Computed values

Li8HfO6 in R-3 / PBEsol (remark: doubtful) / mean electron effective mass 1.49 m_e
ordered Zr0.5Ti0.5CoAs in P-4m2 / r2SCAN (remark: doubtful) / mean electron effective mass 1.94 m_e